orthorhombic AgNCO in Cmcm, no. 63 / DD-r2SCANH+SOC / computed Eg (direct): 4.352 eV
cubic GaCo₂Ge in Fm-3m, no. 225, [111] axis strained uniaxially by +0.75% / PET-OMat-S (machine-learned potential) / E_strained − E_unstrained: 0.287 meV/atom / σ (uniaxial, tension positive): 0.978 GPa
trigonal PdCoSrO₆ in P-31m, no. 162, +2% uniaxial deformation along [0001], cell otherwise fixed / r2SCAN (remark: doubtful: a missing or small moment may come from starting with too little spin, or none) / net spin moment: 0.23 μB per atom
tetragonal ordered TiTa₀.₅Nb₀.₅NiAl₅ in I4/mmm, no. 139 / LDA / density of electronic states g(E) within roughly 0.4 eV on either side of the Fermi level: 0.810 states/eV per atom / electron spin polarization in an energy window around EF: 0.38 % / maximum site-projected spin moment: 0.289 μ_B